DFT results

| crystal | system | method | remark | segregation energy per Dy atom from the film center, negative if favored [eV per Dy] |
|---|---|---|---|---|
| a free-standing (100) film of 6 cation layers cut from polar orthorhombic (Pca21) Hf0.5Zr0.5O2 | polar axis c, Hf and Zr in alternate planes, 1×2 cell, bare, doped with 2 Dy for Hf and 1 O vacancy per 51 Å² cell, dopants in the second cation layer at the face with the lower vacuum level before doping | r²SCAN+rVV10 | this method missed its lab check; the doped film is only metastable; the doped film is only metastable with the dopants in the middle; includes a rearrangement of a face with the dopants in the middle | -0.067 |